Simulation summary

* InGaZnO4 (indium gallium zinc oxide) (P2/m), Ga on the Zn site adjacent to a native O interstitial, with its cations ordered, in its lowest form at each charge: HSE06 (remark: not checked against measurements) ΔEf (q = -1, EF = E_VBM) at a hydrostatic volume change ΔV/V0 = -1.5% 146 meV, ΔEf (q = -1, EF = E_VBM) at a hydrostatic volume change ΔV/V0 = +1.5% -155 meV, ΔE_form (-2% biaxial strain, (001) plane, q = -1, EF at VBM) 566 meV, ΔE_form (+2% biaxial strain, (001) plane, q = -1, EF at VBM) -570 meV, change in defect formation energy at -1% strain under uniaxial stress along [100], charge state -1, Fermi level at the VBM 81 meV, change in defect formation energy at +1% strain under uniaxial stress along [100], charge state -1, Fermi level at the VBM -75 meV
* amorphous phase of In-Ga-Zn-O with 1:1:4 cation stoichiometry, O atom (neighbours Ga at 1.81 Å (which has 4 O), Zn at 1.94 Å (4 O), Ga at 1.98 Å (4 O); 2.94 Å from the defect) at an O vacancy (charge 0; the missing O was bonded to 1 In, 1 Ga and 2 Zn; nearest metals Ga at 1.6 Å, Zn at 1.7 Å, In at 2.4 Å, Zn at 2.6 Å and Zn at 3.3 Å), 1 eV broadening, energy scale calibrated to ZnO's measured peak: r²SCAN with a full core hole (remark: not checked against measurements; a learned potential made the glass) O K-edge absorption intensity at the top of peak 1 of 3 (as a cross section) 0.73 Mb, O K-edge XAS peak cross-section (peak 2 of 3) 1.08 Mb, O K-edge absorption cross section at the 3rd of 3 peaks 0.39 Mb
* O-deficient monoclinic HfO2 (P21/c) with 3.12% of O sites vacant and uncompensated, clamped to the polar phase's (001) plane at +2% biaxial strain, in its own lowest orientation, Hf32O62 cell: r²SCAN+rVV10 Bader charge of Hf (average) 2.64 e, Bader charge of O (average) -1.36 e
* amorphous WO3 with 4.1 OH per nm² (a model of tungsten's native oxide), tricarbonyl(trimethylenemethane)ruthenium adsorbed on a full inhibitor layer of butylphosphonic acid (bound by BuPO3H2 + OH* → PC4H10O3* + H2O; 1.4 per nm²), 1.46 nm² cell: transition-state theory on r²SCAN+rVV10 (remark: not checked against measurements; one patch of a glass that a learned potential made; with estimated vibrations) activation energy of non-dissociative desorption at 250 °C (Arrhenius) 0.63 eV, log10 of the prefactor of molecular desorption in s⁻¹ at 250 °C 17.6, decadic logarithm of the molecular desorption rate constant in s⁻¹ at 150 °C 10.1, decadic logarithm of the molecular desorption rate constant in s⁻¹ at 250 °C 11.5, decadic logarithm of the molecular desorption rate constant in s⁻¹ at 350 °C 12.5
* LaCu4P3 (lanthanum copper phosphide) (P4/nmm), r2SCAN structure: r2SCAN product of bulk resistivity and electron mean free path for current along a, with constant mean free path 30.2 ×10⁻¹⁶ Ω m², ρλ along the c axis at constant λ 39.0 ×10⁻¹⁶ Ω m², constant-mean-free-path ρλ (harmonic mean over the three principal axes) 32.7 ×10⁻¹⁶ Ω m²
* H2S adsorbate on Si–H-functionalized α-cristobalite SiO2(101) (Si–H: 4.9 nm⁻²), coverage 0.61 per nm², intact: RPA@PBEsol//r²SCAN+rVV10 (remark: not checked against measurements) E_ads (negative for stable adsorption) -0.14 eV
* amorphous Ga2O3, Ga atom (bonded to 5 O; 2.90 Å from the defect) at an O vacancy holding one H (charge -1; as H on metal; the missing O was bonded to 3 Ga; nearest metals Ga at 1.3 Å, Ga at 1.8 Å, Ga at 2.5 Å, Ga at 3.0 Å and Ga at 3.1 Å): r2SCAN (remark: not checked against measurements; a learned potential made the glass; metals trap two of the electrons, and in HSE06 such forms are almost never as stable as charge +1; without the cell's charged background, about 0.2 eV higher per unit of positive charge; with the core hole its sign may differ) Ga 1s BE shift (initial state only) vs. mean Ga BE of the defect-free film 0.26 eV, Ga 1s binding energy shift in the initial-state approximation, relative to the same atom without the defect 0.14 eV
* a parallel bilayer of SnS2 on GaSe sliding from AbbA BcA to AbbA CaB stacking, sites lettered from the bottom, anions in capitals, strained to a common lattice: r²SCAN+rVV10 (remark: not checked against measurements) sliding barrier (out of AbbA BcA stacking) 17.57 meV per unit cell, sliding barrier per area (out of AbbA BcA stacking) 1.479 meV/Å², sliding barrier (out of AbbA CaB stacking) 12.11 meV per unit cell
* Ir(111), with a quarter layer of O in fcc hollows (2×2), after adsorbing 3.9 Cl per nm², removal of one surface atom as IrCl(g), 1.02 nm² cell: RPBE//r²SCAN+rVV10 (remark: not checked against measurements; an upper bound) lowest removal energy found among the sites, with any ligands supplied by the surface 5.96 eV
* the gas-phase dissociative electron attachment e⁻ + YEtCl2 → YCl2⁻ + C2H5: CCSD(T)//ωB97X-D3(BJ) (remark: not checked against measurements) thermochemical threshold Eth(0 K) 1.18 eV
* Al3Zr (I4/mmm), interstitial O, D023 structure: r²SCAN + defect scattering theory (remark: not checked against measurements) direction-averaged residual resistivity per atomic percent in the dilute limit 36.9 μΩ cm per at.%, specific residual resistivity along the a axis (dilute limit) 29.2 μΩ cm per at.%, dilute-limit defect resistivity per at.% for current along c 52.4 μΩ cm per at.%
* gaseous [IrCl(CO)2]2: PBE0-D3(BJ) molecular dipole 0.00 D, energy of the highest-lying occupied molecular orbital -7.55 eV, theoretical HOMO-LUMO energy gap 5.17 eV, zero-point vibrational correction 103.7 kJ/mol, standard entropy S° at 298 K 508 J/(mol K), harmonic wavenumber of the strongest infrared band 2120 cm^-1